Calculations on orthorhombic InAl<sub>3</sub>P<sub>2</sub>SbAs (space group Amm2) with HSE06 yield a computed lowest direct bandgap of 0.830 eV.
Calculations on rhombohedral VNb<sub>4</sub> (space group R-3m) with HSE06 yield a computed E<sub>g</sub> of 0.00 eV.